Nb4RhCu (Cmmm); r2SCAN+rVV10; mean atomic volume 16 Å3/atom